First-principles data

| compound | symmetry | method | ΔE_f [eV per atom] |
|---|---|---|---|
| K3RbSeS4 | R3m | MACE-MPA-0 (machine-learned potential) | -0.67 |
| TaNbN2 | P-6m2 | GGA-PBEsol | -1.37 |